Computed values

| Compound | Case | Theory | Remark | Lowest segregation energy, referenced to a substitutional site in bulk MoSi2 (negative values favour segregation) [eV] |
|---|---|---|---|---|
| Al substituting for Mo at the coincidence interface of tetragonal MoSi2(110) with TiN(001) | one solute atom per 1.06 nm², matched at 6:12 surface cells, rotated by 1.7°, TiN strained by 2.7% and -3.8% | r2SCAN | not checked against measurements; an idealized interface, with no sites tried inside the TiN; a lower, rearranged form isn't counted | -2.22 |